DFT results

compound  symmetry  theory  number of electrons in occupied 3d states per Sc atom  occupied Sc 3d band center relative to the Fermi level [eV]  number of electrons in occupied 3d states per Mn atom  occupied Mn 3d band center relative to the Fermi level [eV]  number of electrons in occupied 4d states per Pd atom  occupied Pd 4d band center relative to the Fermi level [eV]
Sc3MnPd2  Pmmm  r²SCAN  1.8  -2.03  5.6  -2.74  9.3  -3.71